Computed values

| Compound | System | Method | Remark | Theoretical change in the gap between the host-like VBM and CBM on doping [eV] |
|---|---|---|---|---|
| Hf-doped rutile GeO₂ (P42/mnm) with 6.25% of the Ge sites substituted (2.2×10²¹ cm⁻³) | periodic array of neutral dopants, at the undoped r2SCAN lattice, no spin-orbit coupling | TASK on r2SCAN geometries | the same calculation in HSE06 missed its lab check | 0.320 |